Calculated properties

1. La$_2$YScSb$_4$ [P2/m]: r2SCAN+rVV10 energy of formation -1.37 eV/atom
2. AgAuIn [P4/nmm]: DFT-r2SCAN energy of formation -0.11 eV/atom